Simulation summary

We ran rev-vdW-DF2 on Ta5W3 (Im-3m) (remark: doubtful: it includes the strain energy of another functional's geometry) and found that its energy of mixing from W and Ta in the Im-3m structure is -69.20 meV/atom.

When Ta3W (P4/mmm) is calculated with r²SCAN (remark: doubtful), the energy of mixing from W and Ta in the Im-3m structure is -40.79 meV/atom.